formula & system & functional & remark & result \\
\hline
anatase cell of 8 TiO2 units with 2 Y and 1 Mo occupying Ti positions & lowest in energy of the arrangements tried, cell shape and volume relaxed, space group P1, parent anatase cell axes with a ≤ b & PBEsol on r²SCAN+rVV10 geometries & not checked against measurements; the anatase cell is partly reconstructed & average a-axis dynamical effective charge of titanium 6.03 e; average Born effective charge of Ti along the b axis 6.03 e; mean Z*cc(Ti) 4.69 e; average a-axis dynamical effective charge of yttrium 4.33 e; average Born effective charge of Y along the b axis 4.66 e; mean Z*cc(Y) 4.55 e \\
La-doped rutile TiO2 with 1 La replacing Ti and 1 interstitial H per 8 formula units & lowest-energy config. found, stress = 0, SG P1, ideal rutile axes, a ≤ b & PBEsol on r²SCAN+rVV10 geometries & not checked against measurements; the rutile cell is partly reconstructed & average a-axis dynamical effective charge of titanium 5.12 e; average Born effective charge of Ti along the b axis 5.27 e; mean Z*cc(Ti) 6.37 e; average a-axis dynamical effective charge of lanthanum 4.04 e; average Born effective charge of La along the b axis 4.44 e; mean Z*cc(La) 5.10 e \\
rutile-phase TiO2 containing 2 Sc in place of Ti and 1 vacant O site per 8 formula units & +2% biaxially strained (110) film, most stable arrangement identified, orthorhombic Imm2, axes as in ideal rutile, taking a ≤ b & PBEsol on r²SCAN+rVV10 geometries & not checked against measurements; for one orientation of the dopants & average a-axis dynamical effective charge of titanium 5.46 e; average Born effective charge of Ti along the b axis 5.46 e; mean Z*cc(Ti) 6.26 e; average a-axis dynamical effective charge of scandium 4.21 e; average Born effective charge of Sc along the b axis 4.21 e; mean Z*cc(Sc) 4.91 e \\
perovskite SrTiO3/CaTiO3 (111) superlattice & P1 phase, stress-free 3/1 cation-layer sequence, a ≤ b ≤ c along the pseudocubic axes & PBEsol on r²SCAN+rVV10 geometries & not checked against measurements & average a-axis dynamical effective charge of titanium 6.90 e; average Born effective charge of Ti along the b axis 6.89 e; mean Z*cc(Ti) 6.92 e; average a-axis dynamical effective charge of oxygen -3.14 e; average Born effective charge of O along the b axis -3.14 e; mean Z*cc(O) -3.15 e \\
Dy-doped anatase TiO2 with 2 Dy substituting for Ti and 1 oxygen vacancy per 12 formula units & lowest in energy of the arrangements tried, cell shape and volume relaxed, space group P1, parent anatase cell axes with a ≤ b & PBEsol on r²SCAN+rVV10 geometries & not checked against measurements; the anatase cell is partly reconstructed & average a-axis dynamical effective charge of titanium 5.61 e; average Born effective charge of Ti along the b axis 5.23 e; mean Z*cc(Ti) 5.58 e; average a-axis dynamical effective charge of dysprosium 4.14 e; average Born effective charge of Dy along the b axis 3.95 e; mean Z*cc(Dy) 4.18 e \\
rutile phase of TiO2 & (100) film strained 25% of the way to the lattice of RuO2, space group Pnnm, the ideal rutile cell's axes & PBEsol on r²SCAN+rVV10 geometries & not checked against measurements; its symmetry isn't settled & average a-axis dynamical effective charge of titanium 6.40 e; average Born effective charge of Ti along the b axis 6.36 e; mean Z*cc(Ti) 7.63 e; average a-axis dynamical effective charge of oxygen -3.20 e; average Born effective charge of O along the b axis -3.18 e; mean Z*cc(O) -3.82 e \\
Sr-site-substituted SrTiO3 in the perovskite structure (4 Ca per 8 f.u.) & (001)-oriented film, -1% biaxial epitaxial strain, one SQS supercell, Pm symmetry, apc ≤ bpc & PBEsol on r²SCAN+rVV10 geometries & not checked against measurements; for one orientation of the dopants & average a-axis dynamical effective charge of titanium 7.02 e; average Born effective charge of Ti along the b axis 7.09 e; mean Z*cc(Ti) 6.29 e; average a-axis dynamical effective charge of oxygen -3.17 e; average Born effective charge of O along the b axis -3.21 e; mean Z*cc(O) -2.94 e \\
Sr-site-substituted SrTiO3 in the perovskite structure (7 Ba per 8 f.u.) & stress-free crystal modeled by one SQS with R3m symmetry, pseudocubic lattice constants a ≤ b ≤ c & PBEsol on r²SCAN+rVV10 geometries & not checked against measurements & average a-axis dynamical effective charge of titanium 6.31 e; average Born effective charge of Ti along the b axis 6.31 e; mean Z*cc(Ti) 6.31 e; average a-axis dynamical effective charge of oxygen -3.03 e; average Born effective charge of O along the b axis -3.03 e; mean Z*cc(O) -3.03 e \\